Calculated properties

When triclinic ordered AuPSe0.5S1.5 in P1, No. 1 is calculated with rev-vdW-DF2 (remark: doubtful: it includes the strain energy of another functional's geometry), the E_mix (ref. AuPS2 and AuPSe2, both Cm) is 10.48 meV/atom.